niobium (Nb) in Im-3m, cubic, (6 5 -1) face, miscut from (110), without reconstruction; r²SCAN+rVV10 on rescaled PBEsol geometries (remark: not checked against measurements); work function φ: 4.41 eV
Cu(100), with half a layer of Cl in fourfold hollows (c(2×2)); PBEsol on r²SCAN+rVV10 geometries; work function φ: 5.27 eV